crystal, system, theory, remark, computed ⟨E⟩ − E_VBM of the P p gap level [eV], computed minimum energy of the P p in-gap band above the VBM [eV], "computed top of the P p level in the gap, above the valence band edge [eV]", P p gap-state occupancy [%], phosphorus share of the phosphorus p level in the band gap [%]
P63mc GaN containing 2.7×10²¹ cm⁻³ of P_N substitutional defects (6.25% of N sites), "neutral dopants in a periodic supercell, undoped r2SCAN lattice parameters, without SOC", LAK on r²SCAN geometries, not checked against measurements; the valence band edge is ill-defined, 0.26, -0.43, 0.77, 100, 28